Crystal	Method	Remark	Schottky barrier to the conduction band [eV]	Schottky barrier to the valence band [eV]
R-3m PdCoO2(01-12) on C2/m SrBi2O4(100)	r2SCAN+rVV10 with HSE06 band edges	this method failed a lab check: a barrier's change between two metals on one substrate	0.93	2.60